Computed values

With r2SCAN meta-GGA, we obtain for Nd2Zn5Pb [Cmcm, no. 63] a formation energy from the elements of -0.46 eV per atom.